First-principles data

* BaHg2Sn2 (P4/nmm), spin-orbit: if heavy: Ziman's formula (on r2SCAN's electron-phonon coupling, with PBEsol's spin-orbit correction) relative increase in electron-phonon resistivity with temperature at 300 K in r²SCAN (spin-orbit correction included, if any) 0.337 % per K
* monoclinic GeTeS (P2₁/c, no. 14): r2SCAN+D4 average volume per atom 30 Å³/atom
* Mn3FeS6 (R-3), (0001) surface: DFT-r2SCAN electron work function 4.8 eV
* orthorhombic CdAg₂SiSe₄ (Pmn2₁, no. 31): HSE06+D3 average volume per atom 25 Å³/atom
* cubic Cu₄PdEr (F4̄3m, no. 216): DFT-r2SCAN (remark: 4f moments left out) net magnetization 0.0 μ_B/atom
* hexagonal Sn₃Mg₂O₈ (P6₃mc, no. 186): DFT-r2SCAN density 5.61 g cm⁻³, energy above the convex hull of competing phases 67 meV per atom, cohesive energy (E_coh) 4.91 eV/atom
* orthorhombic copper(I) sulfate (Cu₂SO₄) (Fddd, no. 70): r2SCAN+rVV10 density 4.36 g cm⁻³, energy above the convex hull of competing phases 86 meV per atom, cohesive energy (E_coh) 4.25 eV/atom [lab value: density 3.605 g/cm³]
* orthorhombic Gd₄NaS₅ (Immm, no. 71), (011) surface plane: DFT-r2SCAN electron work function 2.1 eV